Calculated properties

KBaAlMoO6 (F-43m), (110) slab; DFT-r2SCAN (remark: may be polar); surface energy: 2.6 J/m2